r2SCAN meta-GGA gives VRhPt2 (P4/mmm) a shear modulus of 133 GPa, a Young's modulus of 340 GPa, a Poisson ratio of 0.28, a density of 15.8 g/cm³, a hydrostatic bulk modulus of 255 GPa and a universal anisotropy index of 0.32.

r2SCAN meta-GGA gives quaternary Heusler TaFeCoAl a shear modulus of 125 GPa, a Young's modulus of 310 GPa, a Poisson ratio of 0.24, a density of 10.3 g/cm³, a hydrostatic bulk modulus of 195 GPa and a universal anisotropy index of 0.11.

r2SCAN meta-GGA predicts that La2AlCrS6 (P2_1/c) has a shear modulus of 38.7 GPa, a Young's modulus of 101 GPa, a Poisson ratio of 0.30, a density of 4.42 g/cm³, a hydrostatic bulk modulus of 85.5 GPa and a universal anisotropy index of 0.47.

r2SCAN meta-GGA gives Nb2AuC (P63/mmc) a shear modulus of 78.9 GPa, a Young's modulus of 210 GPa, a Poisson ratio of 0.33, a density of 10.9 g/cm³, a hydrostatic bulk modulus of 203 GPa and a universal anisotropy index of 0.16.

r2SCAN meta-GGA gives Sr3Ga3SbSi2O14 (P321) a shear modulus of 50.5 GPa, a Young's modulus of 131 GPa, a Poisson ratio of 0.30, a density of 4.79 g/cm³, a hydrostatic bulk modulus of 110 GPa and a universal anisotropy index of 0.13.

r2SCAN meta-GGA predicts that LaYSc4 (Cmcm) has a shear modulus of 30.5 GPa, a Young's modulus of 74.2 GPa, a Poisson ratio of 0.22, a density of 4.02 g/cm³, a hydrostatic bulk modulus of 43.5 GPa and a universal anisotropy index of 0.68.

r2SCAN meta-GGA predicts that MoPd4Pt (P2/m) has a shear modulus of 78.3 GPa, a Young's modulus of 210 GPa, a Poisson ratio of 0.34, a density of 13.2 g/cm³, a hydrostatic bulk modulus of 217 GPa and a universal anisotropy index of 1.1.

r2SCAN meta-GGA gives BaMg5Al2 (Immm) a shear modulus of 25.7 GPa, a Young's modulus of 62.7 GPa, a Poisson ratio of 0.22, a density of 2.47 g/cm³, a hydrostatic bulk modulus of 37.3 GPa and a universal anisotropy index of 0.89.

r²SCAN+U gives YCoF5 (C2/c) a shear modulus of 35.0 GPa, a Young's modulus of 93.7 GPa, a Poisson ratio of 0.34, a density of 3.93 g/cm³, a hydrostatic bulk modulus of 95.3 GPa and a universal anisotropy index of 4.0.

r2SCAN meta-GGA predicts that TiTaZn4 (F-43m) has a shear modulus of 80.5 GPa, a Young's modulus of 203 GPa, a Poisson ratio of 0.26, a density of 9.28 g/cm³, a hydrostatic bulk modulus of 142 GPa and a universal anisotropy index of 0.04.

r2SCAN meta-GGA predicts that PdAuZn4 (C2/m) has a shear modulus of 26.0 GPa, a Young's modulus of 73.2 GPa, a Poisson ratio of 0.40, a density of 10.8 g/cm³, a hydrostatic bulk modulus of 127 GPa and a universal anisotropy index of 12.

r2SCAN meta-GGA predicts that Ti10CoSb5 (I422) has a shear modulus of 67.0 GPa, a Young's modulus of 171 GPa, a Poisson ratio of 0.27, a density of 6.67 g/cm³, a hydrostatic bulk modulus of 124 GPa and a universal anisotropy index of 0.30.

r²SCAN+U+rVV10 predicts that TlMo2O2Cl7 (Pmmn) has a shear modulus of 9.0 GPa, a Young's modulus of 22.7 GPa, a Poisson ratio of 0.27, a density of 3.89 g/cm³, a hydrostatic bulk modulus of 15.7 GPa and a universal anisotropy index of 0.33.

r²SCAN+U gives FeSnF4 (P-1) a shear modulus of 23.3 GPa, a Young's modulus of 58.4 GPa, a Poisson ratio of 0.26, a density of 4.98 g/cm³, a hydrostatic bulk modulus of 34.5 GPa and a universal anisotropy index of 1.0.

r²SCAN+rVV10 predicts that CuMgInTe3 (Cm) has a shear modulus of 17.6 GPa, a Young's modulus of 46.8 GPa, a Poisson ratio of 0.33, a density of 5.22 g/cm³, a hydrostatic bulk modulus of 46.4 GPa and a universal anisotropy index of 0.88.

r2SCAN meta-GGA gives Sr2Pd3CuGe4 (P-4m2) a shear modulus of 31.0 GPa, a Young's modulus of 83.5 GPa, a Poisson ratio of 0.35, a density of 7.22 g/cm³, a hydrostatic bulk modulus of 90.0 GPa and a universal anisotropy index of 0.52.

r2SCAN meta-GGA gives TiRh2Ir (P4/mmm) a shear modulus of 157 GPa, a Young's modulus of 395 GPa, a Poisson ratio of 0.26, a density of 13.2 g/cm³, a hydrostatic bulk modulus of 275 GPa and a universal anisotropy index of 0.53.

r2SCAN meta-GGA predicts that TaW6Mo (P4/mmm) has a shear modulus of 143 GPa, a Young's modulus of 370 GPa, a Poisson ratio of 0.29, a density of 17.8 g/cm³, a hydrostatic bulk modulus of 299 GPa and a universal anisotropy index of 0.06.

r²SCAN+U gives Bi6FeNb3O18 (P1) a shear modulus of 49.1 GPa, a Young's modulus of 120 GPa, a Poisson ratio of 0.22, a density of 8.12 g/cm³, a hydrostatic bulk modulus of 71.7 GPa and a universal anisotropy index of 0.50.

r2SCAN meta-GGA gives LiErO2 (I4_1/amd) a shear modulus of 60.6 GPa, a Young's modulus of 154 GPa, a Poisson ratio of 0.27, a density of 6.98 g/cm³, a hydrostatic bulk modulus of 92.8 GPa and a universal anisotropy index of 1.6.

r2SCAN meta-GGA predicts that Zr2V2GeSi (P4mm) has a shear modulus of 82.2 GPa, a Young's modulus of 207 GPa, a Poisson ratio of 0.26, a density of 6.40 g/cm³, a hydrostatic bulk modulus of 144 GPa and a universal anisotropy index of 2.8.

r2SCAN meta-GGA predicts that Ti3WIr2 (Cmmm) has a shear modulus of 106 GPa, a Young's modulus of 276 GPa, a Poisson ratio of 0.30, a density of 13.1 g/cm³, a hydrostatic bulk modulus of 233 GPa and a universal anisotropy index of 0.12.

r2SCAN meta-GGA gives Sc2MnFeSi2C (Cm) a shear modulus of 79.0 GPa, a Young's modulus of 196 GPa, a Poisson ratio of 0.24, a density of 4.52 g/cm³, a hydrostatic bulk modulus of 123 GPa and a universal anisotropy index of 0.51.

r²SCAN+U gives Ni2Pt3O8 (C2/m) a shear modulus of 60.7 GPa, a Young's modulus of 160 GPa, a Poisson ratio of 0.32, a density of 9.40 g/cm³, a hydrostatic bulk modulus of 135 GPa and a universal anisotropy index of 1.3.